DFT results

r2SCAN+U run on PbMnO₃ (space group #146) finished: net magnetic moment μ = 0.6 μ_B/atom
DFT (PBE) run on Na2PtO3 (space group C2/m) finished: E_f = -1.2 eV atom⁻¹
DFT (PBE) run on PbI₂ (space group #5) finished: calculated energy band gap = 1.3 eV [experimental value: PbI2 (hexagonal, P-3m1): band gap 2.32 eV (298 K)]
DFT (PBE) run on MoRu5H2 (space group Cm) finished: shear modulus of elasticity = 177 GPa, Young's modulus = 443 GPa